crystal; space group; case; method; remark; result
SiO2 on (110)-oriented Si; -; "Si atom (bonded to 3 O at 1.63 to 1.64 Å and 1 Si at 2.55 Å; 1.4 Å from the defect's centre; 4.5 Å into the amorphous SiO2 from the interface) at an O vacancy (charge 0; 5.5 Å into the amorphous SiO2 from the interface) in a stack"; r²SCAN ΔSCF on HSE06 geometries; "atoms' shifts narrowly missed their lab check; one small model of the interface; the frozen core made Si's shifts 12% too large in test molecules"; core-level Si 2p binding-energy shift (relative to the same atom without the defect) -0.62 eV
SiO2/Si0.75Ge0.25(001) stack with the Si0.75Ge0.25 coherently strained to silicon; -; "Si atom (bonded to 4 O at 1.59 to 1.73 Å; 2.4 Å from the defect's centre; 1.5 Å into the amorphous SiO2 from the interface) at interstitial H (charge +1; 1.4 Å into the amorphous SiO2 from the interface) in a stack"; HSE06 ΔSCF; "atoms' shifts narrowly missed their lab check; one small model of the interface; the alloy is an ordered stand-in; the frozen core made Si's shifts 12% too large in test molecules; includes this model's interface dipole"; core-level Si 2p binding-energy shift (relative to the mean line inside the Si0.75Ge0.25 without the defect) 5.08 eV
4H-SiC; P63mc; Cl on C's site next to interstitial F, 4H polytype, charge 0, on the C site with 4 Si at 1.88 to 1.90 Å, atom: Si with 3 C at 1.85 Å and 3 Si at 2.48 to 2.54 Å, 2.7 Å from the defect; PBEsol ΔSCF on r²SCAN geometries; "such values missed their lab check; the frozen core may make Si's shifts 10 to 20% too large"; "core-level Si 2p binding-energy shift (relative to the same site in the perfect crystal) -1.03 eV; core-level Si 2p binding-energy shift (relative to the mean over Si's sites in the perfect crystal) -1.05 eV"
diamond cubic silicon; Fd-3m; Sn_Si–S_Si complex, charge +2, atom: Si with 3 Si at 2.35 to 2.37 Å and 1 S at 2.39 Å, 2.4 Å from the defect; HSE06 ΔSCF on r²SCAN geometries; "such values missed their lab check; one k-point can split like atoms by about 0.3 eV; the frozen core may make Si's shifts 10 to 20% too large"; core-level Si 2p binding-energy shift (relative to the perfect crystal) 1.64 eV
Si3N4 on the polar faces of GaN; -; "Si atom (bonded to 3 N at 1.75 to 1.77 Å and 1 Si at 2.42 Å; 1.8 Å from the defect's centre; 2.2 Å into the amorphous Si3N4 from the interface at the Ga face (0001) of GaN) at an N vacancy (charge -1; 1.5 Å into the amorphous Si3N4 from the interface at the Ga face (0001) of GaN) in a stack"; r²SCAN ΔSCF on HSE06 geometries; "atoms' shifts narrowly missed their lab check; one small model of the interface; a bond of the stack has broken; the frozen core made Si's shifts 12% too large in test molecules"; core-level Si 2p binding-energy shift (relative to the mean line inside the amorphous Si3N4 without the defect) -1.25 eV
SiO2 on 3C-SiC(001); -; "Si atom (bonded to 4 O at 1.61 to 1.64 Å; 4.0 Å into the amorphous SiO2 from the interface) in a stack"; PBEsol ΔSCF on HSE06 geometries; "atoms' shifts narrowly missed their lab check; one small model of the interface; the frozen core made Si's shifts 12% too large in test molecules; includes this model's interface dipole"; "core-level Si 2p binding-energy shift (relative to the mean line inside the 3C-SiC) 2.61 eV; initial-state part of the Si 2p shift (relative to the mean line inside the 3C-SiC) 1.00 eV; final-state (screening) part of the Si 2p shift (relative to the mean line inside the 3C-SiC) 1.61 eV"
SiO2 on Si3N4; -; "Si atom (bonded to 1 N at 1.61 Å and 3 O at 1.62 to 1.83 Å; 1.7 Å from the defect's centre; 1.5 Å into the amorphous SiO2 from the interface) at an O vacancy (charge 0; 1.4 Å into the amorphous SiO2 from the interface) in a stack"; r²SCAN ΔSCF on HSE06 geometries; "atoms' shifts narrowly missed their lab check; one small model of the interface; atoms move off their sites; the frozen core made Si's shifts 12% too large in test molecules; includes this model's interface dipole"; core-level Si 2p binding-energy shift (relative to the mean line inside the amorphous Si3N4 without the defect) 0.79 eV
β-silicon nitride; -; V_N–O_N complex, charge 0, on the N site with 3 Si at 1.73 Å and the N site with 3 Si at 1.73 to 1.74 Å, atom: Si with 2 N at 1.83 Å and 2 Si at 2.32 to 2.49 Å, 1.1 Å from the defect; r²SCAN ΔSCF; "such values missed their lab check; the frozen core may make Si's shifts 10 to 20% too large"; "core-level Si 2p binding-energy shift (relative to the perfect crystal) -1.01 eV; initial-state part of the Si 2p shift (relative to the perfect crystal) -0.32 eV; final-state (screening) part of the Si 2p shift (relative to the perfect crystal) -0.69 eV"